Simulation summary

crystal	symmetry	system	functional	remark	result
alpha-arsenic	-	-	LDA	-	total energy with respect to the Pm-3m structure -75.01 meV per atom
lanthanum yttrium scandium oxide (La2YScO6)	Amm2	10 GPa	LDA	-	calculated electronic band gap 3.3 eV
Ba3ZrTi2O9	P4/mmm	-0.5% biaxial strain in the (001) plane	PBEsol	-	lattice parameter a 4.043 Å; c-axis length 12.14 Å; density 6.219 g cm⁻³; average nearest-neighbor distance 2.159 Å; minimum first-shell coordination distance d_min of O 1.952 Å; longest O–neighbour distance in the first coordination sphere 2.139 Å
Nb3VCN3	Pmm2	-1% uniaxial strain along [010]	PET-OMAD-S (machine-learned potential)	-	E(ε) − E(0) 1.735 meV per atom; tension-positive uniaxial stress -5.574 GPa
Cs2InGaSe4	I-42m	-	vdW-DF-cx	-	calculated electronic band gap 1.8 eV
strontium platinum antimonide (SrPtSb)	P-6m2	+1.5% biaxial strain in (0001), no Poisson relaxation	PBE+SOC	-	electronic density of states near the Fermi level (within about 0.2 eV) 0.504 states/eV per atom; average Fermi velocity 5.792 10⁵ m/s
Zr2Hf3 intermetallic	R-3m	-	PET-OMat-S (machine-learned potential)	-	formation energy 0.1 eV atom⁻¹
hafnium niobium molybdenum silicide (HfNb2MoSi4)	Pmmm	10 GPa	PBE	-	electronic density of states near the Fermi level (within about 0.2 eV) 0.526 states/eV per atom
HfMoN2F2	P-4m2	-	revPBE	-	formation energy -1.6 eV atom⁻¹
thallium(I) iodide (TlI)	-	2D form, biaxial strain ε∥ = +3%	LAK	-	electron affinity χ 2.4 eV
ZrNbPt2 intermetallic	Amm2	-	PBEsol	-	V/N 17 Å³/atom
Hg8SSe4Te3	P3m1	-	PET-OMat-S (machine-learned potential)	-	bulk modulus B 38 GPa
strontium silver nickel arsenide (SrAgNiAs2)	I-4m2	-1% equibiaxial strain in (001)	SCAN	-	electronic density of states near the Fermi level (within about 0.2 eV) 0.377 states/eV per atom
Hf2S3Se	Imm2	at the lattice parameters of Mo2S3Se	rev-vdW-DF2	-	electronic density of states near the Fermi level (within about 0.4 eV) 0.397 states/eV per atom
InBP2	R3m	-	PET-OMAD-S (machine-learned potential)	-	V/N 18 Å³/atom
Co2AgPd intermetallic	P-6m2	-0.8% axial strain in the [1-100] direction	PBE	-	V/N 14 Å³/atom
CrB-type strontium monosilicide	-	-	PET-OMat-S (machine-learned potential)	-	lowest zone-centre optic mode frequency (negative when imaginary) 105.0 cm-1
strontium bismuth tantalum oxide (Sr2BiTaO6)	Pmm2	-	PBE0	-	calculated electronic band gap 3.4 eV
titanium niobium molybdenum nitride (TiNbMo2N4)	Cm	1.5 GPa	PBE	-	V/N 10 Å³/atom
La2RuTiO6	R-3	-	MS2	doubtful: it includes the strain energy of another functional's geometry	formation energy -3.0 eV atom⁻¹
T2-MgAl2C2	-	-1.2% equibiaxial strain in (0001)	GW (G0W0 from PBE)	-	calculated electronic band gap 2.4 eV
Ti2NbRu4Al intermetallic	R-3m	-	PET-OMat-S (machine-learned potential)	-	formation energy -0.7 eV atom⁻¹
titanium zirconium molybdenum carbide (Ti2ZrMoC4)	C2/m	-1% equibiaxial strain in (001)	r2SCAN	-	V/N 11 Å³/atom
hafnium titanium oxide (HfTi3O8)	Immm	-	GFN1-xTB (tight binding)	doubtful	electron effective mass 1.97 m_0